Computed values

InGaAlP3 (Cmc21), (110) surface, 11.6 Å film by r2SCAN+D3(BJ) → EA 3.73 eV